Formula  Symmetry  Method  Result
NiRhSn4  I4/mcm  r2SCAN  wavelength of the reflectance dip 490 nm; reflectivity at the dip 51 %
monoclinic Y8IrPd2  C2/m  r2SCAN  n(Y 4d) per atom summed over filled states 2.1; E_F-referenced center of mass of the occupied Y 4d partial DOS -1.53 eV; n(Ir 5d) per atom summed over filled states 8.0; E_F-referenced center of mass of the occupied Ir 5d partial DOS -2.72 eV; n(Pd 4d) per atom summed over filled states 9.2; E_F-referenced center of mass of the occupied Pd 4d partial DOS -3.38 eV
Sr2NiPdN  P4/mmm  r2SCAN  V_zz(Sr) -11.0 ×10²¹ V/m²; electric field gradient asymmetry η at the strontium nucleus 0.69; Sr quadrupolar coupling magnitude 80.9 MHz; maximum strontium nuclear quadrupole resonance (NQR) frequency 13.0 MHz; V_zz(Ni) -2.51 ×10²¹ V/m²; electric field gradient asymmetry η at the nickel nucleus 0.00
orthorhombic Sc5Al2Bi2  Cmce  r2SCAN  bare conduction-electron plasma energy E_p 1.67 eV; smallest principal Drude plasma energy ħω_p 0.83 eV; lowest bulk plasmon energy 14.63 eV; opaque-surface solar absorptance α_sol 51 %; visible light transmittance of a 10 nm film 37 %; hyperbolic bandwidth 0.00 eV
tetragonal Be2Cm2GeO7  P-42_1m  r2SCAN shifted to the HSE06 gap  static refractive index n(0) 1.91; electronic dielectric constant 3.65; n(589 nm) 1.94; static electronic birefringence 0.037; birefringence at a wavelength of 589 nm 0.040; Abbe number V_d 51
monoclinic Pb2InBr5  P2_1/c  r2SCAN+rVV10  pressure derivative of the band gap -142 meV/GPa; calculated derivative of the band gap with respect to ln V 3.70 eV; calculated volume deformation potential of the minimum direct band gap 3.70 eV; bulk modulus 26.1 GPa
orthorhombic Zr6Co2Ru  Immm  r2SCAN  ⟨ε_2^inter⟩ (800–2500 nm) 43
tetragonal V4WRu  P4/mmm  r2SCAN  DOS at E_F with SOC 0.54 per eV per atom; cohesive energy with SOC 5.61 eV atom⁻¹